First-principles data

GaO₃Sc [C2/m]; PBEsol; density: 4.61 g/cm³; energy above competing phases: 10 meV/atom
CNb₂S MAX phase [P6₃/mmc]; r2SCAN; net magnetic moment: 0.00 μB/atom
Ni₆O₇ [P1̄]; r2SCAN (remark: the magnetic order is undecided); largest atomic moment: 1.58 μB; magnetisation: 0.00 T; lead of parallel spins over the best other order: -93 meV per magnetic atom
HgAl2Te4 [I-4]; r²SCAN+rVV10; lattice thermal conductivity along a at 300 K by the Boltzmann equation in r2SCAN: 1.92 W/(m K); lattice thermal conductivity along b at 300 K by the Boltzmann equation in r2SCAN: 1.92 W/(m K); lattice thermal conductivity along c at 300 K by the Boltzmann equation in r2SCAN: 1.83 W/(m K); free path beyond which half of the heat is carried at 300 K by the Boltzmann equation in r2SCAN: 82.8 nm; mean lattice thermal conductivity with one isotope of each element at 300 K by the Boltzmann equation in r2SCAN: 1.91 W/(m K); share of the heat-carrying phonons' scattering that is by four-phonon collisions at 300 K by the Boltzmann equation in r2SCAN: 13.0 %
KSi (potassium silicide) [I4₁/acd]; r²SCAN's bands fitted to HSE06's (with spin-orbit coupling); band gap of the bands used, in HSE06 with spin-orbit coupling: 1.76 eV
Cu₂In₂S₃Te [C2]; r2SCAN; net magnetic moment: 0.00 μB/atom
Ir₃La₃O₁₁ [Pn3̄]; r2SCAN; bulk modulus: 161 GPa
In2SiO5 [I41/amd]; r2SCAN; density: 5.36 g/cm³; energy above competing phases: 64 meV/atom; cohesive energy: 5.18 eV/atom